| Crystal | Symmetry | System | Functional | Remark | Defect formation energy [eV] |
|---|---|---|---|---|---|
| orthorhombic MgCoGeO4 | Imma | neutral oxygen vacancy (V_O) (next to 1 Co, 1 Ge and 2 Mg), 28-atom host supercell, chemical potentials taken from the elemental phases | PBEsol | - | 4.67 |
| hexagonal Mg7Al | P-6m2 | neutral aluminum vacancy (V_Al), aluminum-rich, 48 atoms/cell | revPBE | doubtful | 0.62 |